With DFT-r2SCAN, we obtain for an H atom (of a hydroxyl; nearest O at 0.974 and 1.95 Å; its O has In at 2.12 Å (which has 6 O), In at 2.22 Å (5 O)) at interstitial H (charge -1; as a hydroxyl; nearest metals In at 2.4 Å, In at 2.5 Å, Zn at 2.6 Å, Zn at 2.8 Å and Ga at 3.1 Å) in amorphous InGaZnO4 of low density (5.24 g/cm³) (remark: such values missed their lab check, which had only other elements; a learned potential made the glass; metals trap two of the electrons, and in HSE06 such forms are almost never as stable as charge +1; includes a lasting rearrangement of the glass) a quadrupolar coupling C_Q(²H) of 0.269 MHz and an asymmetry parameter η of the electric field gradient tensor of 0.08.